DFT results

We ran DD-RSH-CAM on AlB5N6 in No. 156 and found that its computed Eg is 5.63 eV.

We ran r2SCAN meta-GGA on KCa2InCl6 in No. 146 and found that its computed Eg is 4.13 eV.